First-principles data

When the band of the In-O stretch of OH bonded to Ga and In (mixed with the bend of OH bonded to Ga and In; one mode per cell) at the reacting site before the step O-H* + O-AlCl2* → (O)2AlCl* + HCl (earlier: AlCl3 monomer binds at O-H and loses Cl as HCl) on amorphous InGaZnO4 surface model (OH coverage = 6.9 nm⁻²) (1.2 nm² cell) is calculated with rev-vdW-DF2 (remark: such values missed their lab check in r2SCAN+rVV10; one small patch, and a learned potential made the glass; other bonds also changed, which the equation doesn't show; less sure, as it couples to atoms that were held), the harmonic wavenumber is 445 cm-1. When the recoil ejection of H from the surface of H-terminated Si0.5Ge0.5(100)-(2×1) (one H per dimer atom) (kick 25° from the outward normal at a random open azimuth to the H atom, which has 1 H-Ge bond to the surface and is outermost, 1.22 nm² cell at 0 K) is calculated with RPBE on r2SCAN geometries (remark: not checked against measurements), the frozen-atom removal energy (to take neutral H far away with every atom frozen) is 2.96 eV. When the aqueous Si-Si bond oxidation reaction Si(SiH3)(OH)2-SiH3 + HOCl (cluster model of silicon) (3 further explicit waters, etchant at 1 mol/L, one-step oxidation) is calculated with ωB97M-V/C-PCM//B3LYP-D4 (remark: this method missed its lab check), the Gibbs energy of the reactant complex relative to the separated reactants (25 °C) is 22.2 kJ/mol, the Gibbs energy of the transition state relative to the separated reactants (2 Si-O bonds form, Si-Si breaks, O-Cl breaks and 2 H transfers, 25 °C) is 84.1 kJ/mol and the Gibbs energy of the product complex relative to the separated reactants (25 °C) is -464.0 kJ/mol. We ran DFT-r2SCAN on an O atom (bonded to 3 Ga; 3.12 Å from the defect) at an O vacancy (charge +2; the missing O was bonded to 1 In, 1 Ga and 1 Zn; nearest metals Zn at 2.2 Å, In at 2.4 Å, Ga at 2.7 Å, Ga at 3.2 Å and Ga at 3.8 Å) in amorphous In-Ga-Zn oxide (In:Ga:Zn = 1:4:1) (remark: such values missed their lab check; a learned potential made the glass) and found that its quadrupole coupling C_Q of ¹⁷O is 5.28 MHz and its field-gradient asymmetry η is 0.24. When a CuInP2S6-type CuBiP2Se6 monolayer (relaxed from a polar start, dipole pointing up) is calculated with r2SCAN+rVV10 (remark: not checked against measurements; another form is lower than the polar one), the thickness between its outer atomic planes is 3.58 Å, the out-of-plane 2D polarization (positive upward) is 2.57 pC/m and the electrostatic potential step (vacuum above minus below) is 0.290 V. We ran HSE06 on r2SCAN geometries on one extra Zn atom in a BPSG network with three B and two P to every 14 Si (Fermi level at mid-gap) (remark: not checked against measurements; the glass is a bond-switching model; no lower charge was tried) and found that its most stable charge state is 1 e. We ran LAK on r2SCAN geometries on an In atom (bonded to 6 O at 2.11 to 2.29 Å) (the lower in coupling of 2 such) in In-Ga-O in the amorphous phase (In:Ga at. ratio 1:2) (defect-free, quenched sample 5) (remark: such values missed their lab check, which had only other elements; a learned potential made the glass) and found that its quadrupole coupling C_Q of ¹¹⁵In is -131 MHz. We ran LAK on r2SCAN geometries on an O atom (bonded to 3 In and 1 Zn; 2.25 Å from the defect) at an O vacancy holding two H (charge 0; as two H on metals; the missing O was bonded to 2 In and 1 Zn; nearest metals Zn at 1.9 Å, In at 2.2 Å, In at 2.4 Å, Zn at 3.2 Å and In at 3.4 Å) in amorphous In-Zn oxide (In:Zn = 5:1) (remark: such values missed their lab check; a learned potential made the glass; the structure isn't a minimum in HSE06) and found that its quadrupole coupling C_Q of ¹⁷O is 4.30 MHz.